Calculated properties

We ran r²SCAN+rVV10 on the (10-11) surface of Cs3K [P63/mmc] and found that its work function is 1.99 eV.

When the Sn2MnO6 (110) surface [P42/mnm] is calculated with r²SCAN+U+rVV10, the semilocal electron affinity is 6.47 eV and the semilocal ionisation energy is 7.85 eV.

When Ni3TmAs2 [C2/m] is calculated with r²SCAN+rVV10, the density is 9.61 g/cm³, the energy above competing phases is 4 meV/atom and the states at Fermi level is 0.47 per eV per atom.

We ran DFT (r2SCAN) on the InCu2BSe4 (102) surface [I-4] and found that its surface energy is 0.38 J/m².

We ran r²SCAN+U on the MoCa2O4 (001) surface [Pbca] and found that its surface energy is 0.93 J/m².

We ran a learned potential (on structures that it relaxed and DFT didn't) on Co4Fe5 [I4/mmm] (ion: Fe, by: vacancy, directions: 1) and found that its migration barrier for Fe by vacancies along the easiest path, by a learned potential is 0.63 eV.

When MgGeTeO6 [P-31c] is calculated with hybrid DFT (HSE06), the calculated band gap is 4.88 eV.

When NbGaSr2O6 [I4/m] is calculated with r²SCAN+rVV10, the formation energy is -3.05 eV per atom.

We ran DFT (PBEsol) on AlSc3N2 [P63/mmc] and found that its volume is 14.2 Å³ per atom.

We ran DFT (r2SCAN) on the NiBe15O16 (111) surface [P1] and found that its surface energy is 1.38 J/m².

When Hf2Al4C5 [R-3m] is calculated with DFT (r2SCAN), the volume is 11.8 Å³ per atom.

When the Cr4InSe8 (100) surface [F-43m] is calculated with DFT (r2SCAN), the adsorption energy of H by r2SCAN is 0.08 eV, the adsorption energy of CH3 by r2SCAN is 0.71 eV and the adsorption energy of H less that of CH3 by r2SCAN is -0.63 eV.

We ran DFT (r2SCAN) on InTa7O19 [P-6c2] and found that its volume is 12.3 Å³ per atom.

When a neutral O vacancy in perovskite CdVO3 [Pnma] is calculated with DFT (r2SCAN), the change of the net moment by a vacancy is 2 μB.

We ran RPBE on the In3RhMgY (211) surface [Pmma] and found that its adsorption energy of O by RPBE is -1.25 eV.

We ran HSE06 with spin-orbit coupling on BiAlTeCl4 [I-4] and found that its excess of the least direct gap over the band gap by HSE06 with spin-orbit coupling is 0.03 eV and its narrowing of HSE06's band gap by spin-orbit coupling is 1.43 eV.